Calculated properties

Calculations on a lone Cu adatom on the Sn-alloyed Al(111) surface, with Sn in 25% of top-layer sites with transition-state theory on RPBE with r2SCAN+rVV10's prefactor (remark: not checked against measurements; the adatom is metastable, as it's lower once it enters or rearranges the surface; the added element's arrangement is assumed; the prefactor is assumed, and may be tenfold off) yield a rate per path of exchange with a surface atom (25 °C) of 2e+06 s⁻¹, a rate per path of exchange with a surface atom (100 °C) of 3.6e+07 s⁻¹, a rate per path of exchange with a surface atom (250 °C) of 9.9e+08 s⁻¹ and a rate per path of exchange with a surface atom (400 °C) of 6.3e+09 s⁻¹.
Calculations on Mg_1 on Au(111) with transition-state theory on r2SCAN+rVV10 (remark: this method missed its lab check on barriers; the prefactor is assumed, and may be tenfold off) yield a rate per path of exchange with a surface atom (25 °C) of 59 s⁻¹, a rate per path of exchange with a surface atom (100 °C) of 8400 s⁻¹, a rate per path of exchange with a surface atom (250 °C) of 2.4e+06 s⁻¹ and a rate per path of exchange with a surface atom (400 °C) of 5.4e+07 s⁻¹.
With transition-state theory on RPBE with r2SCAN+rVV10's prefactor, we obtain for a single Mn adatom on Cu(110) with both in-plane lattice constants reduced by 1.5% (remark: not checked against measurements; the prefactor is assumed, and may be tenfold off) a rate per path of exchange with a surface atom (25 °C) of 4.9e+09 s⁻¹, a rate per path of exchange with a surface atom (100 °C) of 1.6e+10 s⁻¹ and a rate per path of exchange with a surface atom (250 °C) of 6.4e+10 s⁻¹.